Computed values

formula & space group & method & μ_Ce [μB] \\
\hline
orthorhombic Ce$_2$TlSe$_6$ & Immm, No. 71 & r2SCAN+rVV10 & 0.57 \\